Simulation summary

Compound & Symmetry & Case & Functional & Remark & Rh-rich equilibrium activation enthalpy of diffusion via V_Si, with its most stable site as the zero of energy [eV] & Equilibrium activation energy Q for diffusion via Si vacancies in the Si-rich limit, measured from its lowest-energy site [eV] \\
\hline
rhodium silicide RhSi & Pnma, orthorhombic & Ir in solid solution, chemical-potential range limited by precipitation of the pure elements or by vacancies forming spontaneously, without other compounds as competing phases & DFT-r2SCAN & this method missed its lab check; may not be converged with the cell's size; this route is in doubt & 3.44 & 8.52 \\